Simulation summary

Calculations on C₅H₈N₁₂O₅ (P1̄) with r2SCAN+rVV10 shifted to the HSE06 gap yield an energy at which direct absorption first reaches 1 per micrometre of 3.97 eV, a calculated excess of the optical onset over the energy gap of 0.05 eV, an energy at which direct absorption first reaches 10 per micrometre of 3.98 eV, a 589 nm absorption coefficient due to k-conserving transitions of 0.00 per μm and a limiting efficiency of a 0.5-micrometre-thick solar cell based on the direct absorption spectrum of 0.0 %.
With r2SCAN+rVV10 shifted to the HSE06 gap, we obtain for Cs2KLaCl6 (P21/c) an energy at which direct absorption first reaches 1 per micrometre of 6.90 eV, a calculated excess of the optical onset over the energy gap of 0.11 eV, an energy at which direct absorption first reaches 10 per micrometre of 6.95 eV, a 589 nm absorption coefficient due to k-conserving transitions of 0.00 per μm and a limiting efficiency of a 0.5-micrometre-thick solar cell based on the direct absorption spectrum of 0.0 %.
With r2SCAN shifted to the HSE06 gap, we obtain for RbAlF4 (I4/mcm) an energy at which direct absorption first reaches 1 per micrometre of 9.64 eV, a calculated excess of the optical onset over the energy gap of 0.24 eV, an energy at which direct absorption first reaches 10 per micrometre of 10.68 eV, a 589 nm absorption coefficient due to k-conserving transitions of 0.00 per μm and a limiting efficiency of a 0.5-micrometre-thick solar cell based on the direct absorption spectrum of 0.0 %.
Calculations on K4Mo2O6S2·3H2O (C2/c) with r2SCAN shifted to the HSE06 gap yield an energy at which direct absorption first reaches 1 per micrometre of 4.42 eV, a calculated excess of the optical onset over the energy gap of 0.04 eV, an energy at which direct absorption first reaches 10 per micrometre of 4.53 eV, a 589 nm absorption coefficient due to k-conserving transitions of 0.00 per μm and a limiting efficiency of a 0.5-micrometre-thick solar cell based on the direct absorption spectrum of 0.0 %.